{"compound": "an O vacancy with added 2 H near the interface of Al2O3 on cation-terminated In0.5Ga0.5As(001)", "system": "0.1 Å into the In0.5Ga0.5As from interface 1, the upper cation-terminated (001) face of In0.5Ga0.5As against Al2O3", "method": "HISS", "remark": "one site in one model; the same calculation in HSE06 missed its lab check", "transition level above valence band of In0.5Ga0.5As (+2/0) [eV]": 0.62}